Calculated properties

harmonic transition-state theory on RPBE//rev-vdW-DF2 predicts that the reaction Hf(NH2)CpCl3* → HfCpCl3* + NH2* on Hf/N-terminated HfN(100) has a log10 of the forward rate constant in s⁻¹ (200 °C) of -0.1, a log10 of the forward rate constant in s⁻¹ (300 °C) of 2.1, a log10 of the forward rate constant in s⁻¹ (400 °C) of 3.6 and a log10 of the backward rate constant in s⁻¹ (300 °C, per site at unit coverages) of 6.7.

RPBE//r²SCAN+rVV10 gives the reaction HF(g) → HF(surface, split or whole) on fluorinated monoclinic HfO2(001), with 7.6 bridging F per nm², after adsorbing 1.9 HF per nm² (1.05 nm² cell) (remark: not checked against measurements; the starting surface has a lower form) a mean reaction energy (from zero up to this coverage) of -1.06 eV and a mean reaction energy (from 0.9 per nm² up to this coverage) of -1.13 eV.

ωB97M-V/SMD//B3LYP-D4 gives the first transition state in the aqueous cleavage of the Si-O bond of Si(OH)2F-OSi(OH)3 (a cluster model of SiO2) by water (no further explicit waters, etchant at 1 mol/L, associative path; at this point: Si-O forms) a Si-O Wiberg bond order (bond to the leaving group) of 0.69, an intrinsic atomic orbital charge on the central Si of 1.97 e, an intrinsic atomic orbital charge on the leaving O of -1.02 e and a Si-O Wiberg bond order (forming bond) of 0.21.

r²SCAN+rVV10//rev-vdW-DF2 predicts that the reaction Ru(acac)2(CO)2* + O* → Ru(acac)(CO)2* + CH3C(O)2CHC(CH3)O* on Ru(10-15) precovered with 5.9 O per nm² (1.69 nm² cell, acac: acetylacetonate) (remark: the same calculation in rev-vdW-DF2 missed its lab check on clean surfaces' barriers; the barrier may be too high, as the path starts above the reactants' lowest state; the saddle has no imaginary mode on a rigid slab; the layer rearranges into a higher form than its reference, and a lower one may exist; the search may have missed a lower arrangement of the layer; the clean surface was searched harder than the layer; DFT didn't follow the whole path; the clean surface's cell may differ in width; the clean surface's value is doubtful; it binds differently on the clean surface) has an energy of the transition state less that on the clean surface, both relative to the gas of 3.34 eV.

rev-vdW-DF2 predicts that the band of the scissor of BH2 bonded to two Ge (one mode per cell) at the reacting site after the step B2H6(g) → BH3* + BH3(g) (at two bonded surface atoms (bare Ge and bare Ge)) on Ge(110) covered with hydrogen except at the reacting site (1.4 nm² cell) (remark: not checked against measurements; the product may have lower forms) has an infrared intensity (per cell, field normal to the surface) of 32 km/mol.

rev-vdW-DF2 predicts that an ordered monolayer of the carboxylic acid C7H6O2 (R-COOH → RCOO* + ½ H2, R = phenyl) on clean Al(111) (3.63 molecules per nm², 1 per cell) (remark: this kind of calculation missed its lab check; such changes were mostly too negative; a thicker slab binds a little more weakly) has a change in work function on coating of -1.61 eV.

PW6B95-D3(BJ)//ωB97X-D3(BJ) predicts that the exchange reaction NbH2F3(g) + SiH4(g) → NbH3F2(g) + SiH3F(g) (remark: not checked against measurements) has a reaction enthalpy at 298 K of 4.5 kJ/mol.

RPBE on r²SCAN geometries gives Zr_Ta in a-Ta50N32O18 (mean over sites) (remark: not checked against measurements; a learned potential made the glass; sites were chosen for an easy hop of the host's atom) a binding energy to a neighbouring Ta vacancy (positive if they attract) of 0.30 eV, a barrier to hop into a neighbouring Ta vacancy of 0.80 eV and an activation energy of the vacancy hop relative to Ta's own (barrier difference less binding) of -0.96 eV.

r²SCAN+rVV10//rev-vdW-DF2 predicts that scission of surface-bound CCHCHCCCHCHC into surface-bound CHCHCCCHCHC and a carbon adatom on Ir(100) (remark: the same calculation in rev-vdW-DF2 missed its lab check) has an activation barrier from the adsorbed reactant of 1.59 eV.

RPBE//rev-vdW-DF2 gives the reaction SiI3* → SiI2* + I* on Ni-terminated δ-Ni2Si(100) (axes b < a < c) precovered with 13.4 Si per nm² (1.05 nm² cell) (remark: the surface itself rearranges; the clean surface's value is doubtful) an energy of the transition state less that on the clean surface, both relative to the gas of 1.74 eV.

PBEsol on HSE06 geometries predicts that a N atom occupying an O lattice site adjacent to a N atom occupying an O lattice site in ordered Hf0.5Zr0.5O2 (space group Pc) (polar orthorhombic phase, Hf and Zr in alternate (001) planes, charge -1, spin 1/2, on the O site with 2 Hf and 1 Zr at a mean 2.11 Å and the O site with 2 Hf and 2 Zr at a mean 2.19 Å, about C1 symmetry, nucleus: O with 2 Zr at 2.02 to 2.22 Å and 1 Hf at 2.11 Å, 2.86 Å from the atom with the most spin) (remark: this charge is never the stable one; the sign means little, as η is near 1) has a quadrupole coupling eQVzz/h of ¹⁷O of 1.45 MHz.

PBEsol on HSE06 geometries gives a Mo atom occupying a Si lattice site in beta-SiC (3C polytype, charge +1, spin 1/2, about D2d symmetry, nucleus: C with 3 Si at 1.89 to 1.91 Å and 1 Mo at 1.98 Å, 1.98 Å from the atom with the most spin, mean of 4 alike) an isotropic ¹³C hyperfine coupling a of -11.3 MHz, an axial ¹³C hyperfine coupling b (A∥ = a + 2b) of 1.79 MHz and a net spin on the atom (in its Voronoi cell) of 0.025 electrons.